First-principles data

bare TiN(100) surface, HfCl4 adsorbed on a full inhibitor layer of ethanol (bound by EtOH → C2H5O* + ½ H2; 6.7 per nm²), A = 1.78 nm² per cell by r²SCAN+rVV10 → closest Hf···H contact, Hf of the molecule to H of an inhibitor 3.06 Å, z(Hf, precursor) − z(top heavy atom, undisturbed layer) 3.3 Å, Bader charge of the adsorbate 0.00 e
clean (110) facet of W, (cyclopentadienyl)tris(dimethylamido)hafnium adsorbed on a full inhibitor layer of isopropanol (bound by iPrOH → C3H7O* + ½ H2; 4.0 per nm²), less one molecule per cell,, A = 1.48 nm² per cell by r²SCAN+rVV10 → closest Hf···H contact, Hf of the molecule to H of an inhibitor 3.00 Å, z(Hf, precursor) − z(top heavy atom, undisturbed layer) 3.2 Å, Bader charge of the adsorbate 0.01 e
clean (111) facet of Cu, dichlorobis(cyclopentadienyl)hafnium adsorbed on a full inhibitor layer of aniline (bound by aniline → C6H6N* + ½ H2; 5.4 per nm²), less one molecule per cell,, A = 1.48 nm² per cell by r²SCAN+rVV10 → closest Hf···H contact, Hf of the molecule to H of an inhibitor 3.28 Å, z(Hf, precursor) − z(top heavy atom, undisturbed layer) 3.6 Å, Bader charge of the adsorbate 0.00 e
clean (0001) facet of Ru, tetrakis(dimethylamido)hafnium adsorbed on a full inhibitor layer of HCOOH (bound by HCOOH → CHO2* + ½ H2; 7.6 per nm²), less one molecule per cell,, A = 1.57 nm² per cell by r²SCAN+rVV10 → closest Hf···H contact, Hf of the molecule to H of an inhibitor 2.88 Å, z(Hf, precursor) − z(top heavy atom, undisturbed layer) 3.7 Å, Bader charge of the adsorbate 0.05 e
clean (110) facet of Mo, tetrakis(dimethylamido)hafnium adsorbed on a full inhibitor layer of trimethoxy(propyl)silane (bound by Si(nPr)(OMe)3 → SiC5H13O2* + CH2O* + ½ H2; 2.0 per nm²), A = 1.54 nm² per cell by r²SCAN+rVV10 → closest Hf···H contact, Hf of the molecule to H of an inhibitor 2.91 Å, z(Hf, precursor) − z(top heavy atom, undisturbed layer) 2.0 Å, Bader charge of the adsorbate 0.02 e
amorphous Si$_3$N$_4$ with 4.3 NH$_2$ and 4.3 NH per 100 Å² of surface, HfCl4 adsorbed on a full inhibitor layer of benzoic acid (bound by PhCOOH + NH2* → C7H5O2* + NH3; 4.3 per nm²), A = 1.16 nm² per cell by r²SCAN+rVV10 (remark: one patch of a glass that a learned potential made; the slab has a lower form) → closest Hf···H contact, Hf of the molecule to H of an inhibitor 2.99 Å, z(Hf, precursor) − z(top heavy atom, undisturbed layer) 1.7 Å, Bader charge of the adsorbate -0.01 e
amorphous HfO2 with 6.7 OH per nm², tetrakis(dimethylamido)hafnium adsorbed on a full inhibitor layer of butylamine (bound by BuNH2 + OH* → C4H10N* + H2O; 4.2 per nm²), less one molecule per cell,, 1.19 nm² cell by r²SCAN+rVV10 (remark: one patch of a glass that a learned potential made; the adsorbed precursor has a lower state, perhaps behind a barrier) → closest Hf···H contact, Hf of the molecule to H of an inhibitor 3.10 Å, z(Hf, precursor) − z(top heavy atom, undisturbed layer) 1.0 Å, Bader charge of the adsorbate 0.02 e
hydroxylated ($\bar{1}$11) surface of monoclinic ZrO$_2$, with 4.5 bridging OH groups per nm², HfCl4 adsorbed on a full inhibitor layer of bis(dimethylamino)dimethylsilane (bound by SiMe2(NMe2)2 + H* → SiC4H12N* + C2H7N; 2.3 per nm²), A = 1.33 nm² per cell by r²SCAN+rVV10 (remark: the reference layer relaxed to a lower form) → closest Hf···H contact, Hf of the molecule to H of an inhibitor 3.43 Å, z(Hf, precursor) − z(top heavy atom, undisturbed layer) 2.9 Å, Bader charge of the adsorbate 0.00 e